DFT results

| formula | system | theory | remark | core-level Zn 2p binding-energy shift (relative to its element's mean in the defect-free film) [eV] |
|---|---|---|---|---|
| amorphous InGaZnO4 of low density (4.75 g/cm³) | Zn atom (with a share of the trapped electrons; neighbours O at 1.85 and 2.05 Å; nearest metal In at 2.53 Å; 2.18 Å from the defect) at an O vacancy (charge 0; the missing O was bonded to 1 In and 2 Zn; nearest metals In at 2.0 Å, Zn at 2.2 Å, Zn at 2.6 Å, Ga at 3.1 Å and Ga at 3.3 Å) | HSE06 ΔSCF on r2SCAN geometries | not checked against measurements; a learned potential made the glass; includes a lasting rearrangement of the glass | 0.35 |